{"formula": "InGaBi2", "sg": "P4/mmm", "case": "+1.5% biaxial strain in the (001) plane", "xc": "PET-OMat-S (machine-learned potential)", "remark": "doubtful: it relaxed to a cell whose proportions differ from the given one's by over 8%", "total energy per atom referenced to zero strain [meV/atom]": 1.916, "mean in-plane stress σ∥ (positive = tensile) [GPa]": 0.732}
{"formula": "δ′-Ti2N", "case": "biaxial ε∥ = -1.5%, (001) plane", "xc": "DFT (r2SCAN)", "electronic DOS g(EF) [states/eV per atom]": 0.370, "total energy per atom referenced to zero strain [meV/atom]": 8.922, "mean in-plane stress σ∥ (positive = tensile) [GPa]": -7.897}
{"formula": "NbWSe4", "case": "sheet, under an in-plane biaxial strain of +1%", "xc": "SevenNet-l3i5 (machine-learned potential)", "total energy per atom referenced to zero strain [meV/atom]": 2.294, "average in-plane stress σ2D (+ tensile, − compressive) [N/m]": 1.081}
{"formula": "BaVO3", "sg": "P1", "xc": "PBE+U", "cell volume per atom [Å3/atom]": 13.6}
{"formula": "Sn2GePb", "sg": "Pmm2", "xc": "SevenNet-0 (machine-learned potential)", "cell volume per atom [Å3/atom]": 35.4}
{"formula": "GeSiO4", "sg": "Imm2", "case": "at 7.5 GPa", "xc": "DFT-PBE", "computed band-gap energy [eV]": 4.03}
{"formula": "corundum-type In2O3", "sg": "R-3c", "xc": "PBE+D3", "remark": "doubtful", "hole effective mass mh* harmonically averaged over directions [m_e]": 1.656}
{"formula": "La2FeAlO6", "sg": "#225", "case": "7.5 GPa", "xc": "DFT (r2SCAN)", "cell length a [Å]": 7.618, "volumetric mass density [g/cm^3]": 6.862, "nearest-neighbor distance averaged over all atoms [Å]": 2.032, "min. O–1NN distance [Å]": 1.854, "distance from O to its farthest first-shell neighbor [Å]": 1.955, "volumetric change [%]": -3.414}